Simulation summary

When Ba3SiSe (Imma) is calculated with HSE06 hybrid DFT, the volume is 43.4 Å³/atom.
We ran r2SCAN meta-GGA on Mn3Ir4Ga (Pmmm) (remark: doubtful: it includes the strain energy of another functional's geometry) and found that its formation energy is -0.30 eV/atom.